SevenNet-l3i5 (machine-learned potential) predicts that In3Sb2As (C2221) has an atomic volume of 34.2 Å^3/atom.

PBE gives Cu2AlN2I (I-4m2, tetragonal) a D(E) averaged from about 0.2 eV below to about 0.2 eV above EF of 0.248 states/eV per atom.

PBE predicts that TaTi3 (Fm-3m, cubic) has an atomic volume of 17.4 Å^3/atom.

HSE06@PBE predicts that Pb3STe2 (I4/mmm, tetragonal) (uniaxial strain ∥ [001]: +2.4%) has a calculated band gap Eg of 0.37 eV.

MACE-MPA-0 (machine-learned potential) gives InGa2AlO6 (R3, rhombohedral) (+1.5% isotropic strain within the (0001) plane) an E_strain of 5.863 meV/atom and an average in-plane stress (tensile positive) of 5.890 GPa.

LDA predicts that Cd2SSe (Cm, monoclinic) has a calculated band gap Eg of 0.62 eV.

LDA predicts that GaAlBi2 (P-4m2, tetragonal) (+2% uniaxial deformation along [001], cell otherwise fixed) has a softest optical mode frequency at q = 0 (negative if unstable) of 38.29 1/cm.

PBE+D3(BJ) gives Zn3S2Se (P3m1) a formation energy from the elements of -0.80 eV atom⁻¹.

LDA predicts that MnFePtNi (P4mm, tetragonal) (remark: not the ground state) has a net magnetization of 0.99 μB per atom.

GFN1-xTB (tight binding) gives WMoS4 (P-6m2) (remark: doubtful: it relaxed to a cell whose proportions differ from the given one's by over 8%) a softest optical mode frequency at q = 0 (negative if unstable) of 22.71 1/cm.

LDA gives zinc-blende ZnS (F-43m, cubic) (-2.4% isotropic strain within the (001) plane) a calculated band gap Eg of 2.14 eV. As measured, unstrained ZnS (cubic, F-43m) has a band gap of 3.68 eV (298 K).

r²SCAN gives KNaTa2O6 (P4/mmm) a compression modulus of 211 GPa.

HSE06@PBE predicts that Sn5MgO6 (P4mm, tetragonal) has a calculated band gap Eg of 0.94 eV.

HSE06 gives InScAl2O6 (P21/c, monoclinic) a calculated band gap Eg of 3.47 eV.

PBE gives Y2ScGaN4 (I4/mmm, tetragonal) an atomic volume of 13.1 Å^3/atom.

SevenNet-0 (machine-learned potential) predicts that HfTaCrN3 (Imm2, orthorhombic) has a softest optical mode frequency at q = 0 (negative if unstable) of 43.31 1/cm.